Computed values

Within r2SCAN+DMFT at 600 K with a fixed double counting, paramagnetic, monoclinic TiTl<sub>2</sub> (C2/m, monoclinic) (double counting: fixed, bands: r2scan, kelvin: 600) is found to have a paramagnetic DMFT band gap of 0.0 eV, a mass renormalisation factor within DMFT of 1.37, a largest persistent on-site moment along one axis in the paramagnetic DMFT solution of 0.35 μ_B and a max. local √⟨m_z²⟩ (DMFT) of 1.67 μ_B.

Within PBEsol+DMFT at 600 K, paramagnetic, La3Cr2N6 (I4/mmm) (double counting: following, bands: pbesol, kelvin: 600) is found to have a paramagnetic DMFT band gap of 0.0 eV, a mass renormalisation factor within DMFT of 1.50, a Sommerfeld constant per formula unit calculated within DMFT of 23.9 mJ/(mol K²), a largest persistent on-site moment along one axis in the paramagnetic DMFT solution of 0.64 μ_B and a max. local √⟨m_z²⟩ (DMFT) of 1.94 μ_B.